Hf₂RbSbS₃ (Pm)
functional: DFT (PBE)
density: 5.37 g/cm³
energy above competing phases: -20 meV/atom
cohesive energy: 4.90 eV/atom
states at Fermi level: 0.32 per eV per atom

WTl₂O₃F₂ (Pmm2)
functional: r2SCAN meta-GGA
density: 7.08 g/cm³
cohesive energy: 4.92 eV/atom